{"compound": "Nb3Al2C2", "space_group": "P6_3/mmc, #194", "method": "r2SCAN", "B0 [GPa]": 170}
{"compound": "Mg3TeSe2", "space_group": "Cmcm, #63", "method": "r²SCAN+rVV10", "B0 [GPa]": 60}
{"compound": "SrTe2O7", "space_group": "P2_12_12_1, #19", "method": "r2SCAN", "B0 [GPa]": 79}
{"compound": "Be2(BO3)F", "space_group": "Pbca, #61", "method": "r2SCAN", "B0 [GPa]": 68}
{"compound": "SrPdAs", "space_group": "P6_3/mmc, #194", "method": "r²SCAN+rVV10", "B0 [GPa]": 74}
{"compound": "RbKHfO2(O2)", "space_group": "P2_1/c, #14", "method": "r2SCAN", "B0 [GPa]": 43}
{"compound": "Sc2AsP", "space_group": "P4/nmm, #129", "method": "r2SCAN", "B0 [GPa]": 96}
{"compound": "Li2BeSiSe4", "space_group": "I-4, #82", "method": "r2SCAN", "B0 [GPa]": 44}
{"compound": "La4Cu3Si3I", "space_group": "P-6m2, #187", "method": "r2SCAN", "B0 [GPa]": 67}
{"compound": "Li2PbTeO6", "space_group": "Pnn2, #34", "method": "r²SCAN+rVV10", "B0 [GPa]": 99}
{"compound": "TbLu3Br6", "space_group": "P2/m, #10", "method": "r²SCAN+rVV10", "B0 [GPa]": 26}
{"compound": "LaNiGa", "space_group": "Pnma, #62", "method": "r2SCAN", "B0 [GPa]": 75}
{"compound": "PdAl4F15", "space_group": "C2/c, #15", "method": "r2SCAN", "B0 [GPa]": 51}
{"compound": "Sc4CuAl7", "space_group": "R-3m", "method": "r2SCAN", "B0 [GPa]": 97}
{"compound": "BaCrO4", "space_group": "I4_1/a, #88", "method": "r2SCAN", "B0 [GPa]": 67, "measured": "BaCrO4 (Pnma): bulk modulus 53 GPa"}
{"compound": "Ni24Zn8N7", "space_group": "Pm-3m, #221", "method": "r2SCAN", "B0 [GPa]": 211}
{"compound": "Ni2CuZn", "space_group": "P4/mmm, #123", "method": "r2SCAN", "B0 [GPa]": 179}
{"compound": "zinc-blende AlP", "space_group": "F-43m", "method": "r2SCAN", "B0 [GPa]": 90, "measured": "bulk modulus 95 GPa"}
{"compound": "Li2ZnSi", "space_group": "P6_3/mmc, #194", "method": "r2SCAN", "B0 [GPa]": 50}
{"compound": "Ag3BiAl4O12", "space_group": "Im-3, #204", "method": "r2SCAN", "B0 [GPa]": 216}
{"compound": "Al16O23", "space_group": "P1, #1", "method": "r²SCAN+rVV10", "B0 [GPa]": 227}
{"compound": "IrAsSe", "space_group": "R-3, #148", "method": "r²SCAN+rVV10", "B0 [GPa]": 175}
{"compound": "MnFeAl2", "space_group": "I4/mmm, #139", "method": "r2SCAN", "B0 [GPa]": 119}
{"compound": "Ru2SnTe", "space_group": "Pmn2_1, #31", "method": "r²SCAN+rVV10", "B0 [GPa]": 155}
{"compound": "HfTi2O6", "space_group": "C2/m, #12", "method": "r2SCAN", "B0 [GPa]": 189}
{"compound": "Pb5Ti4O13", "space_group": "Pmmn, #59", "method": "r²SCAN+rVV10", "B0 [GPa]": 71}
{"compound": "Ni2GeSi3", "space_group": "P-4m2, #115", "method": "r2SCAN", "B0 [GPa]": 150}
{"compound": "Ruddlesden-Popper Sr3Fe2O6", "space_group": "I4/mmm", "method": "r²SCAN+U", "B0 [GPa]": 121}
{"compound": "Ba2Bi2O5", "space_group": "Pnnm, #58", "method": "r²SCAN+U", "B0 [GPa]": 62}
{"compound": "BeGa2SiN4", "space_group": "Pna21", "method": "r2SCAN", "B0 [GPa]": 214}
{"compound": "La2TeS2", "space_group": "P-3m1, #164", "method": "r²SCAN+rVV10", "B0 [GPa]": 59}
{"compound": "TiMoTe", "space_group": "I4/mmm, #139", "method": "r2SCAN", "B0 [GPa]": 106}